harmonic transition-state theory on RPBE//rev-vdW-DF2 gives the reaction CH* + O* → OH* + C* on Ru(0001) a 200 °C forward rate constant per site at unit coverages, log10(k/s⁻¹) of -5.8, a 300 °C forward rate constant per site at unit coverages, log10(k/s⁻¹) of -2.4, a 400 °C forward rate constant per site at unit coverages, log10(k/s⁻¹) of 0.0 and a log₁₀(k_−1/s⁻¹), reverse step, per site with θ = 1 for each reacting adsorbate, T = 300 °C of 4.2.

harmonic transition-state theory on optB88-vdW//rev-vdW-DF2 predicts that cyclo[CH(O)CHCHCHCH]* + * → cyclo[CCH(O)CHCHCH]* + H* over Rh(211) (remark: the same calculation in rev-vdW-DF2 missed its lab check on barriers) has a base-10 logarithm of the forward reaction rate constant in s⁻¹ at 200 °C of 6.1, a base-10 logarithm of the forward reaction rate constant in s⁻¹ at 300 °C of 7.3, a base-10 logarithm of the forward reaction rate constant in s⁻¹ at 400 °C of 8.2 and a log₁₀(k_−1/s⁻¹), reverse step, per site with θ = 1 for each reacting adsorbate, T = 300 °C of 7.5.

harmonic transition-state theory on rev-vdW-DF2 predicts that cyclo[C(CC)CCH(O)CHCHCH]* + * → cyclo[C(CC)CCH(O)CCHCH]* + H* over Mo(111) (remark: this method missed its lab check on barriers) has a base-10 logarithm of the forward reaction rate constant in s⁻¹ at 200 °C of 0.7, a base-10 logarithm of the forward reaction rate constant in s⁻¹ at 300 °C of 2.9, a base-10 logarithm of the forward reaction rate constant in s⁻¹ at 400 °C of 4.5 and a log₁₀(k_−1/s⁻¹), reverse step, per site with θ = 1 for each reacting adsorbate, T = 300 °C of 4.0.

harmonic transition-state theory on RPBE//rev-vdW-DF2 predicts that the reaction Al(C2H5)3Cl* + RuCl(CO)3* → Al(C2H5)2Cl* + Ru(C2H5)Cl(CO)3* on Al-terminated RuAl(100) (remark: a pose with a barely broken bond is lower; the barrier may be too low, as DFT didn't follow the whole path; the barrier may be far too high, as the path may not begin at the reactant's lowest pose; an earlier saddle may be higher) has a 200 °C forward rate constant per site at unit coverages, log10(k/s⁻¹) of -11.9, a 300 °C forward rate constant per site at unit coverages, log10(k/s⁻¹) of -7.4 and a 400 °C forward rate constant per site at unit coverages, log10(k/s⁻¹) of -4.3.

harmonic transition-state theory on optB88-vdW//rev-vdW-DF2 predicts that the SiCl2CH3* fragmentation step giving CH3* + SiCl2* on a CoSi(100) slab with an Co/Si mixed termination (remark: the same calculation in rev-vdW-DF2 missed its lab check on barriers) has a base-10 logarithm of the forward reaction rate constant in s⁻¹ at 200 °C of 1.2, a base-10 logarithm of the forward reaction rate constant in s⁻¹ at 300 °C of 3.2, a base-10 logarithm of the forward reaction rate constant in s⁻¹ at 400 °C of 4.6 and a log₁₀(k_−1/s⁻¹), reverse step, per site with θ = 1 for each reacting adsorbate, T = 300 °C of 8.2.

harmonic transition-state theory on r²SCAN+rVV10//rev-vdW-DF2 predicts that the surface reaction CH2CCH_ads → CH2C_ads + CH_ads at the Al-terminated (001) surface of θ-CuAl2 (remark: the same calculation in rev-vdW-DF2 missed its lab check on barriers) has a base-10 logarithm of the forward reaction rate constant in s⁻¹ at 200 °C of -6.1, a base-10 logarithm of the forward reaction rate constant in s⁻¹ at 300 °C of -2.6, a base-10 logarithm of the forward reaction rate constant in s⁻¹ at 400 °C of -0.1 and a log₁₀(k_−1/s⁻¹), reverse step, per site with θ = 1 for each reacting adsorbate, T = 300 °C of -3.3.

harmonic transition-state theory on optB88-vdW//rev-vdW-DF2 predicts that the reaction CH3Cl* → CH3* + Cl* on Al/Rh-terminated RhAl(110) (remark: the same calculation in rev-vdW-DF2 missed its lab check on barriers) has a base-10 logarithm of the forward reaction rate constant in s⁻¹ at 200 °C of 6.6, a base-10 logarithm of the forward reaction rate constant in s⁻¹ at 300 °C of 7.8, a base-10 logarithm of the forward reaction rate constant in s⁻¹ at 400 °C of 8.7, a log₁₀(k_−1/s⁻¹), reverse step, per site with θ = 1 for each reacting adsorbate, T = 300 °C of -1.2 and a base-10 logarithm of the reactive sticking coefficient at 300 °C of -3.3.

harmonic transition-state theory on optB88-vdW//rev-vdW-DF2 gives *AlHCl2 → *AlCl2 + *H on the Al/Ir-terminated IrAl(110) facet (remark: the same calculation in rev-vdW-DF2 missed its lab check on barriers; a bond is so stretched that an adsorbate may be little more than its pieces) a base-10 logarithm of the forward reaction rate constant in s⁻¹ at 200 °C of 11.5, a base-10 logarithm of the forward reaction rate constant in s⁻¹ at 300 °C of 11.8 and a base-10 logarithm of the forward reaction rate constant in s⁻¹ at 400 °C of 12.1.

harmonic transition-state theory on rev-vdW-DF2 gives the reaction cyclo[CCHCHCHCH]* → CHCHCHCCH* on Si-terminated MnP-type RhSi(011) (axes b < a < c) (remark: this method missed its lab check on barriers) a base-10 logarithm of the forward reaction rate constant in s⁻¹ at 200 °C of -1.7, a base-10 logarithm of the forward reaction rate constant in s⁻¹ at 300 °C of 0.9, a base-10 logarithm of the forward reaction rate constant in s⁻¹ at 400 °C of 2.7 and a lg(k_rev/s⁻¹) at 300 °C of 6.3.

harmonic transition-state theory on rev-vdW-DF2 predicts that the dissociation of adsorbed SiClCH2CHCH2 into adsorbed CH2CHCH2 and SiCl on the Si-terminated NiSi2(111) surface (remark: this method missed its lab check on barriers) has a base-10 logarithm of the forward reaction rate constant in s⁻¹ at 200 °C of 6.8, a base-10 logarithm of the forward reaction rate constant in s⁻¹ at 300 °C of 8.1, a base-10 logarithm of the forward reaction rate constant in s⁻¹ at 400 °C of 9.1 and a log₁₀(k_−1/s⁻¹), reverse step, per site with θ = 1 for each reacting adsorbate, T = 300 °C of 11.6.

harmonic transition-state theory on RPBE//rev-vdW-DF2 gives CH3CH(CH3)O ligand loss from Al(CH3CH(CH3)O)(CH3)2* to give Al(CH3)2* and CH3CH(CH3)O* on aluminum-terminated γ-TiAl(110) a base-10 logarithm of the forward reaction rate constant in s⁻¹ at 200 °C of 6.0, a base-10 logarithm of the forward reaction rate constant in s⁻¹ at 300 °C of 7.3, a base-10 logarithm of the forward reaction rate constant in s⁻¹ at 400 °C of 8.3, a log₁₀(k_−1/s⁻¹), reverse step, per site with θ = 1 for each reacting adsorbate, T = 300 °C of 9.2 and a base-10 logarithm of the reactive sticking coefficient at 300 °C of -6.2.

harmonic transition-state theory on optB88-vdW//rev-vdW-DF2 gives *AlHI2 → *AlI2 + *H on the Al/Co-terminated CoAl(110) facet (remark: the same calculation in rev-vdW-DF2 missed its lab check on barriers; an adsorbate has partly split; only an estimate, as no saddle converged) a base-10 logarithm of the forward reaction rate constant in s⁻¹ at 200 °C of 9.6, a base-10 logarithm of the forward reaction rate constant in s⁻¹ at 300 °C of 10.1 and a base-10 logarithm of the forward reaction rate constant in s⁻¹ at 400 °C of 10.4.

harmonic transition-state theory on RPBE//rev-vdW-DF2 gives the reaction Cu(iPr-amd)* + O* → Cu(CH3CH(CH3)NC(CH3)NC(CH3)CH3)* + OH* on Cu(111) (iPr-amd: N,N'-diisopropylacetamidinate) a 200 °C forward rate constant per site at unit coverages, log10(k/s⁻¹) of 10.7, a 300 °C forward rate constant per site at unit coverages, log10(k/s⁻¹) of 11.2, a 400 °C forward rate constant per site at unit coverages, log10(k/s⁻¹) of 11.6 and a log₁₀(k_−1/s⁻¹), reverse step, per site with θ = 1 for each reacting adsorbate, T = 300 °C of -0.5.

harmonic transition-state theory on optB88-vdW//rev-vdW-DF2 gives SiH4* decomposition to SiH3* + H* over Ni/Si-terminated NiSi(111) with 2.6 atoms/nm² of predeposited silicon (cell cross-section 1.16 nm^2) (remark: the same calculation in rev-vdW-DF2 missed its lab check on clean surfaces' barriers) a base-10 logarithm of the forward reaction rate constant in s⁻¹ at 200 °C of 7.1, a base-10 logarithm of the forward reaction rate constant in s⁻¹ at 300 °C of 7.7, a base-10 logarithm of the forward reaction rate constant in s⁻¹ at 400 °C of 8.2, a log₁₀(k_−1/s⁻¹), reverse step, per site with θ = 1 for each reacting adsorbate, T = 300 °C of 3.1 and a base-10 logarithm of the reactive sticking coefficient at 300 °C of -3.3.

harmonic transition-state theory on RPBE//rev-vdW-DF2 predicts that SiHF(ads) → SiF(ads) + H(ads) on Si-terminated Mo3Si(110) has a base-10 logarithm of the forward reaction rate constant in s⁻¹ at 200 °C of 9.8, a base-10 logarithm of the forward reaction rate constant in s⁻¹ at 300 °C of 10.4 and a base-10 logarithm of the forward reaction rate constant in s⁻¹ at 400 °C of 10.8.

harmonic transition-state theory on rev-vdW-DF2 gives *AlHCl2 → *AlHCl + *Cl over Ir(111) (remark: this method missed its lab check on barriers; a bond is so stretched that an adsorbate may be little more than its pieces) a base-10 logarithm of the forward reaction rate constant in s⁻¹ at 200 °C of 9.2, a base-10 logarithm of the forward reaction rate constant in s⁻¹ at 300 °C of 9.8, a base-10 logarithm of the forward reaction rate constant in s⁻¹ at 400 °C of 10.3 and a log₁₀(k_−1/s⁻¹), reverse step, per site with θ = 1 for each reacting adsorbate, T = 300 °C of 10.2.